Computed values

According to HISS, V_O + H near the interface of a-HfO2 on a-Al2O3 (0.1 Å into the amorphous Al2O3 from interface 1) (remark: one site in one model; the passivant doesn't stay bonded at the defect; its depth differs with its charge; the same calculation in HSE06 missed its lab check) has a thermodynamic charge-state transition energy (+3/+1) measured from the valence band top of amorphous HfO2 of 4.05 eV.
According to PBEsol with a finer k-mesh on r²SCAN+rVV10 geometries, a shorted capacitor of polar (Pca21) Hf0.5Zr0.5O2 (001) between W(110) electrodes (8 cation planes thick, ordered alloy, bcc W strained to fit the film, abrupt single-domain model, polarization counted from cubic fluorite, with Sr in place of all the outermost cations and 1 O removed for each outermost cation at its top interface, polarized toward the top interface) (remark: the same calculation in HSE06 missed its lab check; the film became distorted at an interface) has a φBn at the interface where P points from the electrode into the film of 1.62 eV, a φBn at the interface where P points from the film into the electrode of 2.28 eV, a hole barrier Φh at the interface with negative bound polarization charge of 2.46 eV and a p-type Schottky barrier with polarisation pointing towards the interface of 1.80 eV.
According to detailed balance with unit sticking on RPBE//rev-vdW-DF2, Ir(100) with adsorbed CO (remark: the same calculation in rev-vdW-DF2 missed its lab check on binding energies) has a log10 of the rate constant for desorption in s⁻¹ at 200 °C of -3.6, a log10 of the rate constant for desorption in s⁻¹ at 300 °C of -0.3 and a log10 of the rate constant for desorption in s⁻¹ at 400 °C of 2.0.
At the DD-r²SCAN + one-dimensional multiphonon theory with HSE06 coupling level, substitutional Ta on the Ga site in CuAu-I ordered In0.5Ga0.5As (net spin 0 μB at charge +2 and 1 μB at charge +1) (remark: other routes probably dominate; such values missed their lab check badly, and real capture can be far faster) shows an electron capture cross section by direct multiphonon emission at room temperature for the defect in charge state +2 of 1.3e-18 cm² and a hole trapping cross-section at room temperature, direct multiphonon mechanism, trap charge +1 before capture of 9.6e-20 cm².
According to DD-PBE0 on HSE06 geometries, a N–Si defect pair (N(O)–Si(Y)) in cubic yttrium oxide [Ia-3, cubic] (charge +3, spin 1/2, on the Y site with 6 O at a mean 2.28 Å, about C1 symmetry, nucleus: O with 3 Y at 2.17 to 2.19 Å, 2.99 Å from the atom with the most spin) has an isotropic hyperfine parameter a for ¹⁷O of -6.39 MHz, an anisotropic part b of the ¹⁷O hyperfine interaction (A∥ = a_iso + 2b) of -4.00 MHz, a ¹⁷O CQ of 0.99 MHz and a net unpaired spin inside the atomic Voronoi polyhedron of 0.023 electrons.
According to optB86b-vdW on r²SCAN geometries, Ir dissolved in ditungsten carbide [P-31m, trigonal] (rich limits set by the pure elements or spontaneous vacancies, ignoring other compounds) (remark: not checked against measurements) has an activation energy for interstitial diffusion at equilibrium under W-rich conditions, referenced to the most stable site of 4.78 eV and an activation energy for interstitial diffusion at equilibrium under C-rich conditions, referenced to the most stable site of 4.85 eV.
According to RPBE, a N–vacancy defect pair (N(i)–Va(Y)) in Al2Y [Fd-3m, cubic] (remark: not checked against measurements) has a ΔEf relative to the most stable N site (Al-rich limit set by E_f = 0 for a native defect) of 0.51 eV, a ΔEf relative to the most stable N site (Y-rich limit set by E_f = 0 for a native defect) of 2.84 eV and a ΔEf relative to the most stable N site (midpoint chemical potentials) of 1.67 eV.
At the r²SCAN+rVV10//rev-vdW-DF2 level, BH3(ad) → BH2(ad) + H(ad) on Cp/Mo(110) (Cp precoverage 2.3 × 10¹⁴ cm⁻²) (1.75 nm² cell) (remark: the same calculation in rev-vdW-DF2 missed its lab check on clean surfaces' barriers; the barrier may be too high, as the path starts above the reactants' lowest state; the clean surface's cell may differ in width) shows a ΔETS relative to the clean surface (gas-phase reference for both) of -0.04 eV.
At the r²SCAN-D4//ωB97X-D3(BJ) level, the reactant complex of the gas-phase ligand exchange ScHBr2 + BH3 → ScH2Br + BH2Br (singlet) (remark: not checked against measurements) shows a H − H(separated reactants) at 298 K of -255.5 kJ mol⁻¹.
At the r2SCAN meta-GGA level, O interstitial defect in the vicinity of the orthorhombic HfO2(100)/a-SiO2 interface (4.8 Å into the amorphous SiO2 from interface 1, bonded to 2 Si at charge 0, bonded to 2 Si at charge -2) (remark: one site in one model; shallow levels aren't counted; the defect moves or rebonds away from this site; its depth differs with its charge) shows a thermodynamically stable charge state at EF = E_VBM of orthorhombic HfO2 of 0.00 e and a favoured charge state with the Fermi level at the conduction band edge of orthorhombic HfO2 of -2 e.
According to r²SCAN+rVV10, the ligand transfer F* + WCl6 → Cl* + WFCl5, which hands Cl to a top Si atom (originally bonded to 3 O and 1 F) on crystalline SiO2 in the α-cristobalite form, (101) face, with 4.9 F atoms/nm² (1.63 nm² cell) has a Bader charge of the reacting Si atom at the transition state of 3.33 e, a Bader charge of the reacting F atom at the transition state of -0.84 e, a Bader charge of the reacting W atom at the transition state of 2.52 e and a Bader charge of the reacting Cl atom at the transition state of -0.57 e.
According to PBE0-D3(BJ) on r²SCAN+rVV10 geometries, the reaction Si-C + CH3OH → Si-OCH3 + H-C of one molecule with one Si-C bond in H-free a-SiO_xC_y with 9 at.% C (cell composition Si42C10O64) (mean over 3 typical bonds) (remark: barely checked against measurements; the glass is a bond-switching model; probably about 0.2 eV too low, to judge by coupled cluster on molecules) has a transition-state energy relative to the gas-phase molecule and pristine glass of 2.77 eV.
At the LAK on r²SCAN geometries level, an O atom (bonded to 2 In and 2 Zn; 3.93 Å from the defect) at an O vacancy (charge +2; the missing O was bonded to 2 In and 1 Ga; nearest metals Ga at 2.1 Å, In at 2.3 Å, In at 3.2 Å, In at 3.2 Å and Zn at 4.0 Å) in low-density amorphous InGaZnO4 (4.75 g/cm³) (remark: such values missed their lab check; a learned potential made the glass; includes a lasting rearrangement of the glass) shows an electric quadrupole coupling constant C_Q of the O-17 nucleus of 2.02 MHz.
At the HISS level, an In–H defect pair (In(Hf)–H(i)) in monoclinic hafnium oxide (net spin 1 μB at charge -1 and 0 μB at charge -2, in a metastable form at charge -1) (remark: one charge is never the lowest (negative U); the pair isn't bound at some charges; such values missed their lab check) shows a reorganization energy in charge state -1, from the optimized geometry of charge state -2 of 1.87 eV, a S (q = -1, from the q = -2 geometry) of 55, an effective vibrational energy ħΩ of the charge -1 state along the -1/-2 configuration coordinate of 31 meV, a reorganization energy in charge state -2, from the optimized geometry of charge state -1 of 2.31 eV, a S (q = -2, from the q = -1 geometry) of 55 and an effective vibrational energy ħΩ of the charge -2 state along the -1/-2 configuration coordinate of 40 meV.
According to ωB97M-V/SMD//B3LYP-D4, the aqueous oxidation of the Si-Sb bond of SiH2(OH)-SbH2 (a cluster model of antimony-doped silicon) by peracetic acid (3 further explicit waters, etchant at 1 mol/L, multistep oxidation) (remark: this method missed its lab check) has a gas-phase electronic term ΔE‡_gas of the Gibbs energy of activation at 25 °C of 87.6 kJ mol⁻¹, a continuum solvation contribution to ΔG‡ at 25 °C of -54.9 kJ mol⁻¹, a ZPE correction to the activation free energy at 25 °C of 1.3 kJ mol⁻¹, a thermal enthalpy part of the Gibbs energy barrier at 25 °C of -1.2 kJ mol⁻¹ and an entropic contribution (−TΔS‡) to the Gibbs free energy of activation at 25 °C of 53.4 kJ mol⁻¹.
At the DFT (PBEsol) level, aluminum nitride [F-43m, cubic] (in tension along [110], other stresses relaxed) shows a true stress in tension at 1% strain of 3.00 GPa, a true stress in tension at 2.5% strain of 7.14 GPa, a true stress in tension at 5% strain of 13.2 GPa, a true stress in tension at 7.5% strain of 18.1 GPa, a true stress in tension at 10% strain of 22.0 GPa and a true stress in tension at 12.5% strain of 25.0 GPa.